Simulation summary

r²SCAN+rVV10 gives Y$_4$SbTeSe$_2$ (#10) a nearest neighbours (Y–Se) of 2.86 Å, a nearest neighbours (Y–Sb) of 3.03 Å and a nearest neighbours (Y–Te) of 3.09 Å.